compound	symmetry	case	functional	remark	result
F⁻-mediated splitting of SiH2(OH)-SnH3 (SiGeSn model cluster) at its Si–Sn bond under aqueous conditions	-	with 3 extra explicit water molecules and 1 M etchant, via an associative route	DLPNO-CCSD(T)/CBS//B3LYP-D4 plus ωB97M-V/SMD solvation	this method missed its lab check	Gibbs energy change ΔG for forming the prereaction complex from the separated reactants at 25 °C 25.0 kJ mol⁻¹; relative Gibbs energy of intermediate 1 (adduct, 25 °C, separated reactants = 0) 34.9 kJ mol⁻¹; free energy of intermediate 2, with the bond cleaved and a new group on the centre, relative to the isolated reactants at 25 °C -11.3 kJ mol⁻¹; Gibbs free energy of TS3 (H transfer) relative to the separated reactants at 25 °C 18.2 kJ mol⁻¹; free energy of the product complex with respect to the isolated reactants at 25 °C -47.0 kJ mol⁻¹
reaction Al(N(CH3)2)3* → Al(N(CH3)2)2* + N(CH3)2* on Al/Ni-terminated NiAl(110) precovered with 1.2 iPr-amd per nm²	-	1.64 nm² cell, iPr-amd: N,N'-diisopropylacetamidinate	rev-vdW-DF2	this method missed its lab check on clean surfaces' barriers; any barrier to entering the layer is left out	apparent activation barrier, referenced to the gas-phase reactant -0.83 eV
intermediate IM2 in the Ge-O bond-breaking reaction of OH⁻(aq) with the GeO model cluster Ge(OH)-OGeOH	-	3 further explicit waters, etchant at 1 mol/L, associative path; at this point: adduct	ωB97M-V/SMD//B3LYP-D4	-	Wiberg bond order between the central Ge and the leaving O 0.45; central Ge atomic charge (IAO) 0.81 e; charge of the departing O atom in the intrinsic atomic orbital basis -0.78 e
CdTe	F-43m	in uniaxial strain normal to (110), lateral lattice held	r²SCAN	past the first instability in r2SCAN	effective elastic modulus of the slowest sound wave at tensile strain ε = 18% 1.5 GPa
amorphous oxide of In and Ga in the atomic ratio 3:1	-	Ga atom (bonded to 4 O; 3.77 Å from the defect) at an O vacancy holding one H (charge -1; as H on metal; the missing O was bonded to 2 In and 2 Ga; nearest metals Ga at 1.8 Å, In at 2.3 Å, In at 2.6 Å, Ga at 3.4 Å and Ga at 3.5 Å)	LAK on r²SCAN geometries	such values missed their lab check; a learned potential made the glass; the structure isn't a minimum in HSE06; it may ionize in a larger cell; metals trap two of the electrons, and in HSE06 such forms are almost never as stable as charge +1; includes a lasting rearrangement of the glass	C_Q (e²qQ/h) of ⁷¹Ga -10.7 MHz
hydroxylated (-111) surface of monoclinic HfO2, bearing 2.3 terminal and 2.3 bridging OH groups per square nanometre	-	reaction O-H* + WCl5 → O-WCl4* + HCl (first ligand exchange), 1.31 nm² simulation cell	HSE06-D3(BJ)//r²SCAN+rVV10	r2SCAN+rVV10 missed its lab check on barriers; a higher saddle may lie on the way; other bonds change too	activation barrier relative to the adsorbed state 1.62 eV
the reaction H2* + Cl* → HCl* + H* on Al/Sc-terminated Al3Sc(111) precovered with 8.6 Cl per nm²	-	1.16 nm² cell	rev-vdW-DF2	-	d(H–H) at the saddle point for the bond being cleaved 1.33 Å; H-Cl bond length in the transition state (forming bond) 1.41 Å; rigid-slab imaginary frequency at the first-order saddle point, given as a positive number 569 1/cm; transition-state net Bader charge of the adsorbate -0.73 e; ΔE_ZPE‡ for the forward reaction 0.00 eV
amorphous oxide of In and Ga in the atomic ratio 2:1	-	In atom (bonded to 6 O; 3.24 Å from the defect) at an O vacancy holding one H (charge +1; as H on metal; the missing O was bonded to 2 In and 1 Ga; nearest metals In at 1.9 Å, Ga at 2.0 Å, In at 2.5 Å, In at 3.4 Å and In at 3.4 Å)	r²SCAN	not checked against measurements; a learned potential made the glass; without the cell's charged background, about 0.2 eV higher per unit of positive charge; with the core hole its sign may differ	initial-state In 1s core-level binding energy shift relative to the In average in the defect-free film -0.18 eV; initial-state chemical shift of the In 1s XPS binding energy from the same atom's defect-free value 0.10 eV
P-on-Si substitutional center near the interface of SiO2 with the polar basal planes of 4H-SiC	-	2.3 Å into the amorphous SiO2 from interface 2, the C face, (000-1), of 4H-SiC against SiO2, at a site bonded to 1 C + 3 O	HISS	one site in one model; shallow levels aren't counted; its depth differs with its charge	equilibrium charge state for E_F = E_VBM of 4H-SiC 1 e; stable charge state at the CBM of 4H-SiC -1 e
gaseous SiHI2	-	name: diiodosilyl radical	binary-encounter-Bethe (BEB) theory on G0W0 levels//ωB97X-D3(BJ)	not checked against measurements	electron energy at the ionization cross section maximum 52 eV
conversion of SiF3(Ge(GeH3)3) and H2O into SiF3(OH) and GeH(GeH3)3 in water	-	1 M in pure H2O, no dissociation, no explicit solvent waters	ωB97M-V/C-PCM//B3LYP-D4	checked against only a few measurements	ΔG at 25 °C -99.3 kJ mol⁻¹
Al substituting for Ti at the coincidence interface of C54 TiSi2(001) with Si-terminated 3C-SiC(111)	-	one solute atom per 0.59 nm², matched at 3:7 surface cells, rotated by 10.7°, SiC strained by 1.6% and 1%, with a the shortest axis and c the longest	r²SCAN	this method missed its lab check; an idealized interface, with no sites tried inside the SiC; includes a transfer of charge that parted faces wouldn't have	ΔW_sep per solute atom (Rice-Wang), solute on the SiC fracture surface, negative for embrittlement -1.33 eV; change in ideal work of separation per unit area on solute segregation, solute remaining on the SiC surface -0.36 J m⁻²
α-alumina	R-3c, no. 167	Si_Al-Mg_Al associate, in the q = 0 charge state	r²SCAN	such values missed their lab check, which had only other elements	mean initial-state Al 2p binding energy shift of 2 atoms at 2.8 Å from the defect centre, relative to the pristine crystal 0.01 eV; mean initial-state Al 2p binding energy shift of 3 atoms at 2.9 Å from the defect centre, relative to the pristine crystal 0.03 eV
Al(CH3)Cl* → Al(CH3)* + Cl* on Al/Cu-terminated η2-CuAl(001) (axes b < c < a)	-	-	rev-vdW-DF2	this method puts whole depositions too far uphill	reaction energy with each species adsorbed separately 0.11 eV
zinc-blende-type Al0.75Sc0.25N alloyed with Zn and Hf at cation fractions of 8.33% and 8.33%, respectively	-	unstressed, disorder represented by a single Al28Sc12Hf4Zn4N48 quasirandom cell	r²SCAN	not checked against measurements	ΔE relative to wurtzite 102.0 meV per formula unit
the aqueous conversion of [Ca(SO4)(H2O)7] (square antiprismatic, singlet, ligand bound by 1 sulfuryl O) to [Ca(SO4)(H2O)5] (pentagonal bipyramidal, singlet, ligand bound by 2 sulfuryl O)	-	balanced by liquid water; ligand, in any protonation state: sulfate	PBE0-D3(BJ)/SMD//B3LYP-D4 with no outer waters	not checked against measurements	ΔG° at 25 °C -14.5 kJ mol⁻¹
Cl substituting for Cu at the metastable form of the coincidence interface of Al-terminated θ-CuAl2(001) with Ta-terminated WC-type TaN(0001)	-	one solute atom per 1.08 nm², matched at 3:15 surface cells, rotated by 15°, TaN strained by 0.1% and -3.7%	RPBE	not checked against measurements; an idealized interface, with no sites tried inside the TaN; the clean interface may be only metastable; may depend strongly on the coverage; the solute relaxes over 1 Å off that site	segregation energy from its most stable form, off the lattice sites beside an empty Cu site, in bulk CuAl2 (negative if bound) (most stable site) -1.78 eV
clean rutile-type GeO2(110)	-	etch step *GeCl2 + HCl(g) → *GeCl2-Cl + H (on 1 O) (HCl splitting its H-Cl bond; once the site has reacted with 2 HCl), lateral cell size: 1.07 nm²	r²SCAN+rVV10	not checked against measurements; sensitive to the slab's thickness	reactant adsorption energy (negative if bound) -0.55 eV
decomposition of surface-bound NH3 to surface-bound NH2 and H on Ru(0001) with 3.9 coadsorbed C2H5 per nm²	-	periodic surface cell of 1.02 square nanometres	optB88-vdW//rev-vdW-DF2	the same calculation in rev-vdW-DF2 missed its lab check on clean surfaces' barriers	barrier height from the adsorbed reactant to the transition state 1.22 eV; activation energy of the reverse reaction from the separately adsorbed products 1.43 eV; apparent activation barrier, referenced to the gas-phase reactant 0.45 eV; change in transition-state energy from the clean surface, with both energies relative to the gas 0.35 eV
the product complex of the gas-phase ligand exchange Al(C2H5)(CH3)2 + Zn(C2H5)2 → Al(C2H5)2(CH3) + Zn(C2H5)(CH3)	-	singlet	ωB97X-D3(BJ)	-	Zn–C separation for the bond created by the reaction 2.12 Å; MBO(Zn–C) for the bond formed during the reaction 0.62
the reaction Ni(tmeda)Cl2(g) + 2 Zn(C2H5)2(g) → Ni(s) + 2 Zn(C2H5)Cl(g) + 3/2 C2H4(g) + 1/2 C2H6(g) + 2 C2H2(g) + 2 HCN(g) + 11/2 H2(g)	-	tmeda: tetramethylethylenediamine	optB88-vdW//rev-vdW-DF2	this method missed its lab check, putting depositions too far uphill	ΔE_elec of reaction 8.98 eV; reaction free energy ΔG(T = 200 °C, p_i = 1 bar for each gas) -0.07 eV; reaction free energy ΔG(T = 300 °C, p_i = 1 bar for each gas) -1.60 eV; reaction free energy ΔG(T = 400 °C, p_i = 1 bar for each gas) -3.15 eV
(101) surface of α-cristobalite SiO2 with 4.9 Q³ silanols/nm²	-	band of the O-H stretch of hydrogen-bonded OH bonded to Si (the higher in wavenumber of 2 such; one mode per cell) at the reacting site after the step O-Ru(C5H5)(CO)2* + H2O → O-Ru(OH)(CO)2* + CpH (earlier: RuCpEt(CO)2 binds at O-H and loses Et as C2H6), slab model with a cell area of 1.6 nm²	GGA-PBEsol	not checked against measurements; the product may have lower forms	per-cell infrared absorption intensity for light polarized normal to the surface 0.0 km/mol
Mo substituting for Al at the (211) twin boundary in θ-CuAl2	-	most stable site, one solute atom per 0.74 nm²	r²SCAN	-	closest Mo-Al separation at the solute atom 2.58 Å; closest Mo-Cu separation at the solute atom 2.73 Å; net Bader charge of the Mo solute -0.91 e; local magnetic moment of the Mo solute from Hirshfeld analysis 0.00 μ_B; Mo solute Voronoi volume 15.3 Å^3
non-crystalline In–Ga–Zn oxide with [In]:[Ga]:[Zn] = 4:1:1	-	In atom (with a share of the trapped electrons; neighbours O at 2.19, 2.21, 2.24, 2.30 and 2.42 Å; nearest metal In at 2.86 Å; 2.58 Å from the defect) at an O vacancy holding one H (charge -1; as H on metal; the missing O was bonded to 3 In; nearest metals In at 1.4 Å, In at 2.2 Å, In at 2.6 Å, In at 3.6 Å and Ga at 3.8 Å)	r²SCAN	such values missed their lab check, which had only other elements; a learned potential made the glass; metals trap two of the electrons, and in HSE06 such forms are almost never as stable as charge +1; includes a lasting rearrangement of the glass; the sign means little, as η is near 1	¹¹⁵In quadrupole coupling C_Q (eQV_zz/h) 228 MHz; electric-field-gradient (EFG) asymmetry η 0.89
an interstitial O2 molecule in amorphous In-Zn oxide (In:Zn = 1:2)	-	at a site beside a void where it rests at charge 0 as a triplet O2 molecule, with O bonded to Zn at 2.44 Å, and O bonded to Zn at 2.21 Å, Zn at 2.38 Å, Fermi level at the conduction band minimum, against O2 gas	HSE	a learned potential made the glass; not checked against measurements, and a related check on crystals missed; without dispersion; one site in one model	charged-state formation energy (q = -1) 0.53 eV; charged-state formation energy (q = -2) 0.55 eV
H_i near the Al2SiO5/GaN(0001) interface	-	a-Al2SiO5/GaN(000-1) (N face) interface 2, 2.8 Å into the a-Al2SiO5, 1 O bonded at q = +1, 1 Al bonded at q = -1	TASK	one site in one model; not converged with the cell's size; its depth differs with its charge; the same calculation in HSE06 missed its lab check	effective correlation energy U_eff at charge state 0 -3.05 eV
amorphous oxide of Ga and Zn in the atomic ratio 2:1	-	Ga atom (bonded to 5 O; 2.45 Å from the defect) at interstitial H (charge +1; as a hydroxyl; nearest metals Zn at 2.4 Å, Ga at 2.4 Å, Ga at 2.6 Å, Zn at 2.6 Å and Ga at 2.8 Å)	r²SCAN	such values missed their lab check; a learned potential made the glass; includes a lasting rearrangement of the glass	C_Q (e²qQ/h) of ⁷¹Ga 5.8 MHz; electric-field-gradient (EFG) asymmetry η 0.69
(100) germanium with a 2×1 dimer reconstruction and every dimer atom singly Br-terminated	-	etch step (*Ge)2GeBr2 + HBr(g) → (*Ge)GeBr3 + *GeH (HBr breaking the Ge-Ge back bond; once the site has reacted with 1 HBr), lateral cell size: 1.28 nm²	transition-state theory on HSE06-D3(BJ)//r²SCAN+rVV10 with a ωB97M-V cluster correction	r2SCAN+rVV10 missed its lab check on barriers; a higher saddle may lie on the way; includes the strain of a crowded layer	log10 of the rate of passage through the TS in s⁻¹ per free site from the gas-phase reactant at 1 Torr and 25 °C -26.9; log10 of the rate of passage through the TS in s⁻¹ per free site from the gas-phase reactant at 1 Torr and 250 °C -14.3; log10 of the rate of passage through the TS in s⁻¹ per free site from the gas-phase reactant at 1 Torr and 600 °C -7.4; log₁₀ of the surface reaction rate constant k (s⁻¹) from the adsorbed state at 25 °C -21.5; log₁₀ of the surface reaction rate constant k (s⁻¹) from the adsorbed state at 250 °C -7.3; log₁₀ of the surface reaction rate constant k (s⁻¹) from the adsorbed state at 600 °C 0.2
one Se atom on free-standing monolayer h-BN with a single B vacancy whose 3 rim atoms are replaced by O	-	-	transition-state theory on rev-vdW-DF2 on r²SCAN+rVV10 geometries	not checked against measurements; bonds of the sheet break open; the atom probably desorbs more easily than it passes; rough, by a factor of ten or more; no tunnelling	log₁₀(k/s⁻¹) for through-sheet barrier crossing from the landing site at 25 °C -44.4; log₁₀(k/s⁻¹) for through-sheet barrier crossing from the landing site at 400 °C -13.2
Ge vacancy with added 3 H near the interface of pseudomorphic Si0.5Ge0.5 on Si(001)	-	3.5 angstroms inside the Si0.5Ge0.5 from interface 1	HSE	one site in one model; one charge is only metastable; this method missed its lab check	energy of the +1/0 transition level relative to the valence-band edge of Si0.5Ge0.5 -0.16 eV
bare anatase TiO2(101)	-	reaction SiH3* → SiH2* + H* (further dissociation; following SiH3(NiPr2) → SiH3* + NiPr2*; the grafted Si is bonded to one O of the surface), 1.16 nm² cell	r²SCAN+rVV10	not checked against measurements	activation energy barrier (E_a) 0.97 eV; reverse reaction barrier 0.01 eV
silicon-I	-	Bi_Si-Bi_Si associate, μ_tot(q = +2) = 0 μB, μ_tot(q = +1) = 1 μB	r²SCAN	one charge is never the lowest (negative U); the pair isn't bound at some charges; depends on the cell's size; such barriers missed their lab check, and real ones can be far lower	activation barrier for capture of an electron at charge +2, Marcus model 1.94 eV